{"formula": "trigonal VTiTaN₃", "sg": "P3", "xc": "SCAN+rVV10", "remark": "doubtful: it includes the strain energy of another functional's geometry", "formation enthalpy [eV/atom]": -1.4}